The reaction O-SiH2(NHtBu)* + H → O-SiH2* + tBuNH2 (ligand's removal by a hydrogen atom; following O-H* + SiH2(NHtBu)2 → O-SiH2(NHtBu)* + tBuNH2; the grafted Si is bonded to one O of the surface) on α-cristobalite SiO2(101) with 4.9 single silanols per nm² (1.63 nm² cell) was studied in rev-vdW-DF2//r2SCAN+rVV10 (remark: not checked against measurements; the saddle covers only part of the step), where its activation energy from the adsorbed state equals 0.23 eV, its transition-state energy relative to the separated reactants equals 0.16 eV, its reverse barrier height with respect to the products in their adsorbed state equals 0.12 eV and its overall reaction barrier, maximum energy rise from any state to a subsequent state, including product desorption equals 0.43 eV.